First-principles data

crystal  space group  case  theory  remark  substitution energy [eV]
Bi3Sb3S2Te7  P1  As substituting for Te (site 1 of 7), 1 in 14  DFT-LDA  doubtful: it includes the strain energy of another functional's geometry  0.91
rock-salt ScN  Fm-3m  Re substituting for Sc, 1 in 16  DFT-LDA  doubtful: it includes the strain energy of another functional's geometry  3.95
Rh2CuAl  P4/mmm, No. 123  Hg_Al defect, 1/8 substitution  DFT (PBEsol)  -  3.13
Pt5Sn2  P4/mmm, No. 123  Ni_Pt defect (12-fold site), 1/20 substitution  GAM  -  0.22
Bi2Ti4O11  C2/m, No. 12  In_Ti defect (site 2 of 2), 1/8 substitution  HSE06 hybrid DFT  doubtful: it includes the strain energy of another functional's geometry  7.86
BaP3  C2/m, No. 12  As_P defect (3-fold site), 1/24 substitution  DFT (PBEsol)  -  0.32
stannite-type Cu2CdSnSe4  -  Sc_Sn defect, 1/4 substitution  OFR2  doubtful: it includes the strain energy of another functional's geometry  -2.48
Y2Ru3CoSi4  P-4m2, No. 115  Fe_Co defect, 1/4 substitution  BEEF-vdW  -  0.38
Ga2GeO5  Pnnm, No. 58  Cd_Ga defect (6-fold site), 1/8 substitution  r2SCAN+rVV10  doubtful: it includes the strain energy of another functional's geometry  4.15
BaZnSe2  P42/m  Ga substituting for Zn, 1 in 8  r2SCAN+rVV10  doubtful: it includes the strain energy of another functional's geometry  1.53
MgPd2Au5  Pbam, No. 55  Ag_Pd defect, 1/8 substitution  r2SCAN meta-GGA  -  0.39
ZrCuGeAs  P4/nmm, No. 129  Ni_Cu defect, 1/8 substitution  MACE-MPA-0 (machine-learned potential)  -  -0.36
M'-type YTaO4  -  Ca_Y defect, 1/4 substitution  DFT (PBEsol)  -  4.14
hexagonal Rb2GeF6  P63mc, No. 186  Ba_Rb defect (site 1 of 2), 1/8 substitution  r2SCAN+D3(BJ)  doubtful: it includes the strain energy of another functional's geometry  -0.41
MgCd7SSe7  P3m1, No. 156  Zn_Cd defect (site 6 of 7), 1/21 substitution  HSE06 hybrid DFT  doubtful: it includes the strain energy of another functional's geometry  -0.17
SrNi2Ge  P63/mmc, No. 194  Pd_Ni defect, 1/16 substitution  HSE06 hybrid DFT  -  -0.61